| Formula | Theory | Shortest distance to an Mg atom at the transition state of the lowest-barrier hop [Å] | Saddle-point height over the outermost atom of the clean surface, lowest-energy hopping path [Å] | Unsigned Hirshfeld spin moment of the adatom in the transition state for the easiest hop [μ_B] |
|---|---|---|---|---|
| lone Ge ad-atom on Mg(0001) | r2SCAN+rVV10 | 2.65 | 1.83 | 0.00 |